| formula | symmetry | case | experimental value | functional | remark | result |
|---|---|---|---|---|---|---|
| monoclinic HfV₃O₈ | C2/m | - | - | AM05 | - | electronic density of states near the Fermi level (within about 0.4 eV) 0.550 states/eV per atom; spin polarisation in the vicinity of the Fermi level 91.18 %; highest spin magnetic moment among all atomic sites 1.048 μ_B |
| D019 Ti3In | P63/mmc | - | - | DFT-r2SCAN | - | mean atomic volume 18.0 Å³/atom |
| TaNbS2Te2 | P3m1 | - | - | r²SCAN+D3(BJ) | - | E_f -0.80 eV atom⁻¹ |
| trigonal TiNi₂Si₆ | P3̄m1 | - | - | DFT-HSE06 | - | calculated VBM–CBM gap 0.00 eV |
| H-type La2Si2O7 | P-1 | -1.6% uniaxial strain along [010] | - | DFT-PBEsol | - | static dielectric constant ε0 14.8 |
| monoclinic AuSbSe | C2/m | - | - | DFT-PBEsol | - | mean atomic volume 24.9 Å³/atom |
| Sn4SSe2Te | R3m | on the lattice of Ge4SSe2Te | - | DFT (LDA) | - | electronic density of states near the Fermi level (within about 0.2 eV) 0.098 states/eV per atom |
| ZrTi3O8 | Pm | +2.4% uniaxial strain along [010] | - | DFT-r2SCAN | - | unit-cell parameter a 4.914 Å; unit cell dimension b 3.123 Å; unit cell dimension c 9.638 Å; calculated density 4.074 g cm⁻³; average nearest-neighbour interatomic distance 1.948 Å; min. Ti–1NN distance 1.879 Å |
| cubic Si₃As₄ | P4̄3m | -3% uniaxial deformation along [111] | - | DFT-r2SCAN | - | E(ε) − E(0) 8.552 meV per atom; σ_uniaxial (tensile > 0) -4.229 GPa |
| tetragonal Hf₈Pt | I4/mmm | - | - | PET-MAD-S 1.6 (machine-learned potential) | - | wavenumber of the lowest-lying optical phonon at the Brillouin zone centre (negative if imaginary) -52.14 cm⁻¹ |
| orthorhombic Mg₂Zn₃S₂Se₃ | Imm2 | - | - | WC | - | E_f -0.94 eV atom⁻¹ |
| trigonal Sn₄Si₃Ge | P3m1 | under biaxial strain of -1.5% in the (0001) plane | - | DFT-HSE06 | - | calculated VBM–CBM gap 0.77 eV |
| monoclinic Al₅S₆ | C2/m | - | - | DFT-r2SCAN | - | E_f -0.88 eV atom⁻¹ |
| monoclinic C₁₈H₁₂N₂Se₂ | C2 | - | - | HSE06+D3(BJ) | doubtful | effective mass of electrons 3.33 m₀ |
| triclinic C₈H₅ClN₄ | P1̄ | P = 1.5 GPa | - | r²SCAN+D3(BJ) | - | wavenumber of the lowest-lying optical phonon at the Brillouin zone centre (negative if imaginary) 37.14 cm⁻¹ |
| hexagonal PuGa₂ | P6/mmm | (112̄0) plane strained biaxially by +2.25%, remaining dimensions unchanged | - | PBEsol+SOC | - | total magnetic moment per atom 1.67 Bohr magnetons per atom |
| argyrodite Li₆PO₅Br | - | under biaxial strain of +1% in the (001) plane | - | DD-PBE0 | - | calculated VBM–CBM gap 8.62 eV |
| tetragonal KLiSn₄I₁₀ | I422 | - | - | DFT-PBEsol | - | mean atomic volume 34.9 Å³/atom |
| cubic TaRuNi₄ | F4̄3m | - | - | MS-B86bl | - | total magnetic moment per atom 0.23 Bohr magnetons per atom |
| tetragonal BaAl₄ | I4/mmm | under biaxial strain of -1.5% in the (001) plane | - | DFT-r2SCAN | - | perpendicular strain ε⊥ along the (001) normal 0.877 % |
| orthorhombic TlNbF₈ | Amm2 | - | - | DFT-HSE06 | - | threshold energy for strong absorption (10 per micrometer) 5.673 eV; reflectivity at 589 nm 5.364 %; n(589 nm) 1.603; imaginary part of the refractive index at 589 nm 0.000; n(193 nm) 1.874 |
| tetragonal Ni₃Co₄Al | P4/mmm | - | - | MS0 | - | electronic density of states near the Fermi level (within about 0.2 eV) 0.466 states/eV per atom; spin polarisation in the vicinity of the Fermi level -42.82 %; highest spin magnetic moment among all atomic sites 1.847 μ_B |
| Pt2Pd5 | C2/m | +2% biaxial strain in the (001) plane, other dimensions held | - | SevenNet-l3i5 (machine-learned potential) | - | E(ε) − E(0) 15.41 meV per atom; ⟨σ∥⟩ (tension positive) 7.522 GPa |
| ZnF2 | Fm-3m | - | ZnF2 (P42/mnm): band gap = 7.0 eV | DFT-HSE06 | - | calculated VBM–CBM gap 5.82 eV |